First-principles data

compound & space group & system & functional & remark & result \\
\hline
baddeleyite-type hafnium oxide & - & substitutional Al impurity at the Hf site next to the O vacancy, at the O site with 4 Hf neighbors (average distance 2.20 Å), spin moment 0 μB in the -1 charge state and 1 μB in the -2 charge state & DD-r²SCAN + one-dimensional multiphonon theory with HSE06 coupling & the pair isn't bound at some charges; from an extrapolated curve; such values missed their lab check badly, and real capture can be far faster & direct nonradiative multiphonon electron capture cross section at T = 300 K, initial charge state -1 5.7e-17 cm² \\
ordered Hf0.5Zr0.5O2 & No. 7 & substitutional Ga impurity at the Hf site next to the O vacancy, O site, 2 Hf + 1 Zr neighbours at a mean 2.11 Å, net moment 0 μB at charge +1 and 1 μB at charge 0, metastable form at charge +1 & DD-r²SCAN + one-dimensional multiphonon theory with HSE06 coupling & one charge is never the lowest (negative U); such values missed their lab check badly, and real capture can be far faster & direct nonradiative multiphonon electron capture cross section at T = 300 K, initial charge state +1 1.3e-15 cm² \\
zincblende gallium arsenide & - & substitutional Ir impurity at the Ga site, net magnetization 2 μB (q = 0), 3 μB (q = -1) & HISS + one-dimensional multiphonon theory with HSE06 coupling & the spin is unsure; from an extrapolated curve; other routes probably dominate; such values missed their lab check badly, and real capture can be far faster & direct multiphonon hole capture cross-section at 300 K, charge state -1 7.2e-24 cm² \\
cubic yttrium oxide & No. 206 & substitutional Co impurity at the Y site, Y site in a shell of 6 O, mean radius 2.28 Å, charge states +2 and +1 with net moments of 6 μB and 5 μB respectively, the +1 state being metastable & DD-r²SCAN + one-dimensional multiphonon theory with HSE06 coupling & the same atoms are lower as another defect; the spin is unsure; a lower electronic state was found; the host also self-traps holes; from an extrapolated curve; such values missed their lab check badly, and real capture can be far faster & direct multiphonon hole capture cross-section at 300 K, charge state +1 7.2e-19 cm² \\
wurtzite GaN & P63mc & B on Ga's site next to Li on Ga's site, net spin 1 μB at charge +1 and 0 μB at charge 0, in a metastable form at charge +1 & DD-r²SCAN + one-dimensional multiphonon theory with HSE06 coupling & the same atoms are lower as another defect; from an extrapolated curve; such values missed their lab check badly, and real capture can be far faster & direct multiphonon hole capture cross-section at 300 K, charge state 0 2.3e-15 cm² \\
2H-aluminum nitride & - & substitutional S impurity at the N site, net magnetization 0 μB (q = +1), 1 μB (q = 0) & HISS + one-dimensional multiphonon theory with HSE06 coupling & from an extrapolated curve; other routes probably dominate; near or past the s-wave limit, so it only shows fast capture; such values missed their lab check badly, and real capture can be far faster & direct nonradiative multiphonon electron capture cross section at T = 300 K, initial charge state +1 2e-13 cm² \\
bixbyite indium oxide & No. 206 & substitutional Co impurity at the In site, In site in a shell of 6 O, mean radius 2.18 Å, charge states +1 and 0 with net moments of 1 μB and 2 μB respectively, the 0 state being metastable & DD-r²SCAN + one-dimensional multiphonon theory with HSE06 coupling & a lower electronic state was found; the host also self-traps holes; such values missed their lab check badly, and real capture can be far faster & direct multiphonon hole capture cross-section at 300 K, charge state 0 1.9e-16 cm² \\
monoclinic zirconia & - & substitutional As impurity at the Zr site, net magnetization 1 μB (q = 0), 0 μB (q = -1) & DD-r²SCAN + one-dimensional multiphonon theory with HSE06 coupling & one charge is never the lowest (negative U); the host also self-traps holes; other routes probably dominate; such values missed their lab check badly, and real capture can be far faster & direct multiphonon hole capture cross-section at 300 K, charge state -1 6.4e-18 cm² \\